Simulation summary

We ran r2SCAN+rVV10 on the (100) face of CuFe2SnC2O4F12 (C2/c) and found that its surface energy per unit area is 0.5 J m-2.

We ran r2SCAN+rVV10 on the (001) surface of K2NiC25N(PF6)F4 (P1) (another cut) (remark: may be polar) and found that its surface energy per unit area is 0.2 J m-2.

When the (001) surface of Pd2PtCuHg2 (P4mm) is calculated with DFT (r2SCAN), the surface energy per unit area is 1.1 J m-2.

We ran DFT (r2SCAN) on the (10-14) face of AgGaAl2 (R-3m) and found that its surface energy per unit area is 0.6 J m-2.

When the (110) face of CdAlSbSe (Cc) is calculated with r2SCAN+rVV10, the surface energy per unit area is 0.6 J m-2.

We ran r2SCAN+U on the (011) face of Sr2NiIrO6 (P2_1/c) and found that its surface energy per unit area is 1.1 J m-2.

When the (210) face of BaCu2S2 (Pnma) is calculated with DFT (r2SCAN), the surface energy per unit area is 0.5 J m-2.

When the (111) surface of CaNbO3 (Pnma) is calculated with DFT (r2SCAN), the surface energy per unit area is 1.5 J m-2.

We ran DFT (r2SCAN) on the (001) surface of Fe3Co3Ga2 (Pmmm) and found that its surface energy per unit area is 2.2 J m-2.

We ran DFT (r2SCAN) on the (0001) face of Li6Mn2ON2S (R3m) (remark: may be polar) and found that its surface energy per unit area is 0.5 J m-2.

We ran DFT (r2SCAN) on the (100) face of V4MnFe3 (P4/mmm) and found that its surface energy per unit area is 2.5 J m-2.

When the (110) face of Si2B11P (Cm) is calculated with DFT (r2SCAN) (remark: may be polar), the surface energy per unit area is 2.9 J m-2.

We ran DFT (r2SCAN) on the (211) surface of V3Cr2GaSn2 (I4/m) and found that its surface energy per unit area is 1.4 J m-2.

We ran DFT (r2SCAN) on the (02-21) face of BiGaO3 (P3_1) and found that its surface energy per unit area is 1.1 J m-2.

When the (111) face of TmFePd6 (Fm-3m) is calculated with DFT (r2SCAN), the surface energy per unit area is 1.5 J m-2.

We ran r2SCAN+rVV10 on the (001) face of LiSrCuSnSe4 (I-4) and found that its surface energy per unit area is 0.5 J m-2.